Calculated properties

According to r²SCAN, AlCr4Se8(111) (space group F-43m) (top layer Al, then 4 Se) has a work function φ of 6.25 eV.